Simulation summary

the Zr-Ru-In compound Zr4Ru2In5 (P2/m) was studied in r2SCAN meta-GGA, where its enthalpy of formation equals -0.47 eV atom⁻¹.
the hafnium zirconium zinc nitride HfZrZnN (Cmcm) was studied in r2SCAN meta-GGA, where its enthalpy of formation equals -1.11 eV atom⁻¹.
Within r²SCAN+rVV10, MgAg2GeS4 (I-4) is found to have an enthalpy of formation of -0.64 eV atom⁻¹.
Ca2ScSbO6 (P21/c) was studied in r2SCAN meta-GGA, where its enthalpy of formation equals -2.97 eV atom⁻¹.